According to r²SCAN+rVV10, the Cs₂MnVSe₄ (001) surface (P4₂22, #93) (remark: may be polar) has a surface energy σ of 0.63 J m⁻².
According to r²SCAN+U, Cs3FeI5F (Pc) has a volume of 44.1 A^3/atom.
At the LDA level, TiV₄W₃ (P4̄m2, #115) shows a volume of 13.9 A^3/atom.
According to r²SCAN, Sc₃MgSi (Cmcm, #63) has a formation enthalpy of -0.29 eV atom⁻¹.